{"formula": "ferroelectric o-phase (Pca21) Hf0.5Zr0.5O2 (001) layer between two grounded Ru (0001) contacts", "case": "8 cation planes thick, ordered alloy, hcp Ru strained to fit the film, abrupt single-domain model, polarization counted from cubic fluorite, polarized from bottom to top, with one O moved from the film's outermost layer into the electrode at the top interface, one per 79 Å², neutral cell, planes counted from the interface that the polarization points away from", "xc": "r2SCAN+rVV10", "remark": "not checked against measurements; the electrode is strained by up to 5.9%", "plane-resolved DOS at E = E_F in cation plane no. 1 [per eV per cation]": 0.059, "plane-resolved DOS at E = E_F in cation plane no. 2 [per eV per cation]": 0.0033, "plane-resolved DOS at E = E_F in cation plane no. 3 [per eV per cation]": 0.00021, "plane-resolved DOS at E = E_F in cation plane no. 4 [per eV per cation]": 1.9e-05, "plane-resolved DOS at E = E_F in cation plane no. 5 [per eV per cation]": 4.9e-05, "plane-resolved DOS at E = E_F in cation plane no. 6 [per eV per cation]": 0.00060}